First-principles data

[r2SCAN] K3TcO4 in Pmn2_1: mean atoms-in-molecules (AIM) basin volume for K = 20.9 Å^3, mean atoms-in-molecules (AIM) basin volume for Tc = 18.7 Å^3, mean atoms-in-molecules (AIM) basin volume for O = 18.2 Å^3
[r2SCAN] Ca2LaAg6 in P6/mmm: mean atoms-in-molecules (AIM) basin volume for Ca = 15.0 Å^3, mean atoms-in-molecules (AIM) basin volume for La = 23.3 Å^3, mean atoms-in-molecules (AIM) basin volume for Ag = 26.9 Å^3
[r2SCAN] BiSc2MoO8 in Cmmm: mean atoms-in-molecules (AIM) basin volume for Bi = 14.7 Å^3, mean atoms-in-molecules (AIM) basin volume for Sc = 8.5 Å^3, mean atoms-in-molecules (AIM) basin volume for Mo = 8.6 Å^3, mean atoms-in-molecules (AIM) basin volume for O = 13.6 Å^3
[r2SCAN] Y3P2Se in I4/mmm: mean atoms-in-molecules (AIM) basin volume for Y = 15.3 Å^3, mean atoms-in-molecules (AIM) basin volume for P = 31.3 Å^3, mean atoms-in-molecules (AIM) basin volume for Se = 30.6 Å^3
[r2SCAN+U] NaBiCu2F8 in I422: mean atoms-in-molecules (AIM) basin volume for Na = 8.0 Å^3, mean atoms-in-molecules (AIM) basin volume for Bi = 15.7 Å^3, mean atoms-in-molecules (AIM) basin volume for Cu = 10.2 Å^3, mean atoms-in-molecules (AIM) basin volume for F = 13.6 Å^3
[r2SCAN] CeAgAs2 in P4/nmm: mean atoms-in-molecules (AIM) basin volume for Ce = 20.2 Å^3, mean atoms-in-molecules (AIM) basin volume for Ag = 18.1 Å^3, mean atoms-in-molecules (AIM) basin volume for As = 24.2 Å^3
[r2SCAN] Sr13Al14 in C2/m: mean atoms-in-molecules (AIM) basin volume for Sr = 22.9 Å^3, mean atoms-in-molecules (AIM) basin volume for Al = 36.4 Å^3
[r2SCAN] Mg4NiRh5 in P4/mmm: mean atoms-in-molecules (AIM) basin volume for Mg = 5.1 Å^3, mean atoms-in-molecules (AIM) basin volume for Ni = 10.9 Å^3, mean atoms-in-molecules (AIM) basin volume for Rh = 22.4 Å^3